Computed values

compound	space group	theory	result
Nb2RhPd	P4/mmm	r²SCAN	principal component of the electric field gradient at the niobium site -1.27 ×10²¹ V/m²; EFG asymmetry parameter η at the Nb site 0.00; absolute value of the nuclear quadrupole coupling constant of niobium 9.82 MHz; maximum niobium nuclear quadrupole resonance (NQR) frequency 1.64 MHz; principal component of the electric field gradient at the rhodium site 2.96 ×10²¹ V/m²; EFG asymmetry parameter η at the Rh site 0.00
La2Rh4GeAs3	P-4m2	r²SCAN	nearest-neighbour bond length d(Rh–As) 2.46 angstrom; nearest-neighbour bond length d(Rh–Ge) 2.46 angstrom; nearest-neighbour bond length d(La–Ge) 3.26 angstrom
monoclinic SrRh₂(SeO₃)₄	P2/m, #10	r2SCAN shifted to the HSE06 gap	refractive index in the long-wavelength limit 2.04; optical permittivity ε_opt 4.17; RI at 589 nm 2.10; birefringence in the long-wavelength limit 0.071; optical birefringence at 589 nm 0.073; Abbe number Vd 24
Na2PuAlH8	P2/m	r²SCAN	energy above the hull (EAH) 57 meV atom⁻¹; cohesive energy Ec 2.61 eV/atom; density ρ 4.44 g cm⁻³; formation energy with SOC -0.295 eV/atom